First-principles data

With r²SCAN, we obtain for Sc6BiAs2P3 (C2/m) a n(Sc 3d) per atom summed over filled states of 1.8, a n(Bi 6s) per atom summed over filled states of 1.6, a mean energy of the filled bismuth 6s states measured from the Fermi level of -10.92 eV, a n(Bi 6p) per atom summed over filled states of 3.8, a mean energy of the filled bismuth 6p states measured from the Fermi level of -2.28 eV and a n(As 4s) per atom summed over filled states of 1.6.
With r²SCAN, we obtain for Rb2TiOs3O12 (C2) an electron effective mass for density of states calculations of 2.6 m₀, a NC (300 K) of 1e+20 cm⁻³, a CB1–CB2 separation within the CBM spin channel of 0.16 eV, an energy offset to the CBM of the other spin channel of 0.11 eV, a hole mass of 5.3 m₀ and a valence band DOS mass of 4.6 m₀.